| Formula | Symmetry | Case | Method | Near-Fermi-level density of states (DOS, window half-width ≈ 0.4 eV) [states/eV per atom] |
|---|---|---|---|---|
| Ti$_2$Hf$_2$MoC$_5$ | R$\bar{3}$m, rhombohedral | V$_{\mathrm{C}}^{0}$ center (next to 3 Hf and 3 Mo), supercell of 40 atoms | r²SCAN+SOC | 0.226 |